{"formula": "CrCu2", "sg": "Pnma", "xc": "PBEsol", "remark": "not the ground state; doubtful", "lowest Γ-point phonon frequency excluding acoustic modes (imaginary reported as negative) [1/cm]": -80.85}
{"formula": "Al1 Cs1 S2", "sg": "C2/c, monoclinic", "case": "on the lattice of CsAlSe2", "xc": "SCAN", "conduction-band effective mass [m_e]": 0.35}